First-principles data

tetragonal Fe3Rh4Si(114) slab (I4/mmm) by RPBE => adsorption energy of atomic oxygen at the GGA-RPBE level -0.26 eV, adsorption energy of atomic carbon at the GGA-RPBE level 2.18 eV, DFT-RPBE ΔΔE_ads(C − O) 2.44 eV
orthorhombic Rh6CuAl5 (Cmmm) by RPBE => adsorption energy of atomic oxygen at the GGA-RPBE level -0.254 eV
orthorhombic CaAg10Al2(011) slab (Fmmm) by RPBE => adsorption energy of atomic oxygen at the GGA-RPBE level -0.955 eV, adsorption energy of OOH calculated with the RPBE functional 2.57 eV, RPBE adsorption energy difference ΔE_O − ΔE_OOH -3.53 eV
orthorhombic Y2ThCo(010) slab (Pnma) by RPBE => adsorption energy of atomic oxygen at the GGA-RPBE level -3.26 eV, adsorption energy of atomic carbon at the GGA-RPBE level 1.41 eV, DFT-RPBE ΔΔE_ads(C − O) 4.671 eV
Zr5BN4 (I4/m) by RPBE => adsorption energy of atomic oxygen at the GGA-RPBE level -1.324 eV
orthorhombic Ti5Co6Al(001) slab (Immm), slab: large by RPBE => adsorption energy of atomic oxygen at the GGA-RPBE level -2.263 eV
monoclinic CuTiTe2(10-1) slab (P2_1/m) by RPBE => adsorption energy of atomic oxygen at the GGA-RPBE level -0.439 eV, adsorption energy of OOH calculated with the RPBE functional 2.88 eV, RPBE adsorption energy difference ΔE_O − ΔE_OOH -3.32 eV
perovskite SrIrO3(100) slab (Pnma) by RPBE => adsorption energy of atomic oxygen at the GGA-RPBE level 0.93 eV, adsorption energy of atomic chlorine at the GGA-RPBE level -0.86 eV, DFT-RPBE ΔΔE_ads(O − Cl) 1.79 eV
ZrTa5C5 (C2/m), (010) surface by RPBE => adsorption energy of atomic oxygen at the GGA-RPBE level -1.083 eV
tetragonal Ti2Al(101) slab (I4/mcm), slab: large by RPBE => adsorption energy of atomic oxygen at the GGA-RPBE level -3.04 eV
tetragonal ErMo2Al4(110) slab (I4/mmm) by RPBE => adsorption energy of atomic oxygen at the GGA-RPBE level -1.56 eV, adsorption energy of atomic carbon at the GGA-RPBE level 1.56 eV, DFT-RPBE ΔΔE_ads(C − O) 3.12 eV
orthorhombic SrPd(010) slab (Cmcm) by RPBE => adsorption energy of atomic oxygen at the GGA-RPBE level -0.30 eV